First-principles data

YFeTeO6 [P-31c] by r2SCAN+U and HSE06 => wavenumber ν̃ of the most intense IR line 479 cm-1, intensity of the strongest IR band 1614 km/mol, total infrared intensity 7417 km/mol, wavenumber of the highest-lying longitudinal polar phonon 742 cm-1
AsS2 [P2_1] by r2SCAN+rVV10 => vibrational free energy F_vib at T = 50 K 39 meV/atom, vibrational free energy F_vib at T = 100 K 35 meV/atom, vibrational free energy F_vib at T = 200 K 18 meV/atom, vibrational free energy F_vib at T = 298 K -9 meV/atom, vibrational free energy F_vib at T = 600 K -133 meV/atom, vibrational free energy F_vib at T = 1000 K -357 meV/atom
spinel Cr2CuTe4 by PBEsol => minority-spin electron-phonon coupling constant λ 0.14, spin-resolved λ_tr for the minority channel 0.14
SeSnTe [C2/m], at 300 K by r2SCAN+rVV10 => phonon frequency below which 50% of the heat is carried for a grain size of 100 nm 54 cm-1, phonon frequency below which 90% of the heat is carried for a grain size of 100 nm 98 cm-1
BaCaGe2Mg2 [P-3m1] by r2SCAN => first moment of the normalized phonon density of states 151 cm-1, Debye temperature from the mean phonon frequency 289 K, width of the largest phonon bandgap 43 cm-1, energy of zero-point lattice vibrations 28.0 meV/atom, c_v at 298 K 0.382 J/g·K
AgGaGeS4 [I-4] by r2SCAN (remark: without LO-TO splitting) => top zone-centre optical mode 391 cm-1
BPt2Y [P6_222] by r2SCAN with spin–orbit coupling (remark: The undoped crystal's own electrons and holes change the coefficient by 10 μV/K or more up to 10²¹ per cm³ at 300 K, up to 10²¹ at 600 K and up to 10²¹ at 900 K, and the second set's often at heavier doping and lower temperature too. Those values, of which some even have their sign reversed, hang on the overlap, and on giving electrons and holes the same relaxation time. r2SCAN can close a real gap. HSE06 gives these bands no gap) => intrinsic S_aa(300 K) -5 uV/K, intrinsic S_aa(600 K) -19 uV/K, intrinsic S_aa(900 K) -37 uV/K, thermoelectric power of the undoped crystal parallel to the c axis at 300 K -12 uV/K, thermoelectric power of the undoped crystal parallel to the c axis at 600 K -18 uV/K, thermoelectric power of the undoped crystal parallel to the c axis at 900 K -22 uV/K
BeHgTe2 [Cm] by r2SCAN => refractive index for light polarized at θ = 80° from z and φ = 0° from x 3.013, refractive index for light polarized along the b axis 3.068, n (E ∥ c) 3.181
ilmenite-type GeO3Zn, at 300 K by r2SCAN => 100 × F_cubic/F_harmonic at classical thermal displacements 12, percentage contribution of four-phonon processes to the scattering of heat-carrying phonons 11, wave-like tunneling share of κ_L in percent 4
TeSe2 [R-3m], holes by HSE06 with spin–orbit coupling => thermopower at 900 K for a doping level of 1e+18 cm⁻³ -51 uV/K, thermopower at 900 K for a doping level of 1e+19 cm⁻³ 61 uV/K, thermopower at 900 K for a doping level of 1e+20 cm⁻³ 323 uV/K, thermopower at 900 K for a doping level of 1e+21 cm⁻³ 169 uV/K
Hf3Se2 [I4/mmm] by r2SCAN => T_c (μ* = 0.10) 0.00 K, T_c (μ* = 0.16) 0.00 K
CoInO6Te [P312], electrons in the conduction band by HSE06 with spin–orbit coupling => max. power factor/τ (Seebeck magnitude ≥ 100 μV/K, T = 600 K) 6.5 ×10¹⁰ W/(m K² s), max. power factor/τ (Seebeck magnitude ≥ 100 μV/K, T = 900 K) 13 ×10¹⁰ W/(m K² s)
Bi2O2Sr5 [P4/mmm] by r2SCAN+rVV10 => Sr-projected mean phonon frequency 116 cm-1, Bi-projected mean phonon frequency 70 cm-1, O-projected mean phonon frequency 291 cm-1
SSeSi [Ima2] by r2SCAN and r2SCAN+rVV10 (remark: signs depend on the cell's orientation) => electronic contribution to the electro-optic coefficient r42 -0.30 pm/V, electronic contribution to the electro-optic coefficient r23 -0.28 pm/V, electronic contribution to the electro-optic coefficient r33 0.17 pm/V, electronic contribution to the electro-optic coefficient r13 0.05 pm/V, electronic contribution to the electro-optic coefficient r51 0.07 pm/V
Br3CsYb [Pm-3m], holes in the valence band by r2SCAN with spin–orbit coupling (remark: The undoped crystal's own electrons and holes change the coefficient by 10 μV/K or more up to 10¹⁸ per cm³ at 300 K, up to 10²⁰ at 600 K and up to 10²¹ at 900 K, and the second set's often at heavier doping and lower temperature too. Those values, of which some even have their sign reversed, hang on the gap, and on giving electrons and holes the same relaxation time. r2SCAN usually makes a gap too narrow. HSE06 gives these bands a gap of 2.36 eV; The holes are so heavy that they may hop rather than move in bands, which the calculation assumes) => thermopower at 900 K for a doping level of 1e+18 cm⁻³ -254 uV/K, thermopower at 900 K for a doping level of 1e+19 cm⁻³ -261 uV/K, thermopower at 900 K for a doping level of 1e+20 cm⁻³ -306 uV/K, thermopower at 900 K for a doping level of 1e+21 cm⁻³ 4 uV/K
Ni7Zn6Ge2 [Fd-3m] by r2SCAN => maximum phonon frequency 276 cm-1, first moment of the normalized phonon density of states 173 cm-1, Debye temperature from the mean phonon frequency 332 K, width of the largest phonon bandgap 0 cm-1, energy of zero-point lattice vibrations 32.2 meV/atom, c_v at 298 K 0.370 J/g·K